First-principles data

formula; space group; theory; net spin moment [μ_B/atom]
Al₃ZnZr₂; P6₃/mmc; DFT (LDA); 0.00
Ba₂CoO₆Te; C2/m; DFT-HSE06; 0.00
InPd₅Te; P4/mmm; DFT-r2SCAN; 0.00
C₄HfTa₃; R-3m; DFT-r2SCAN; 0.00
bismuth niobate; P-1; DFT-HSE06; 0.00
FeSi-type SbZr; -; DFT-r2SCAN; 0.00
Cs₃Nb₂S₁₁; P2₁/c; r²SCAN+rVV10; 0.00
layered perovskite LaNaO₄Ti; -; r²SCAN+U; 0.00
Ag₂MgS₄Si; I-42m; DFT-r2SCAN; 0.00
S₄SiZn₂; I-4; DFT-r2SCAN; 0.00
Ti4As3; I-43d; r²SCAN+rVV10; 0.00
Lu₃Sb₂Se; Immm; DFT-r2SCAN; 0.00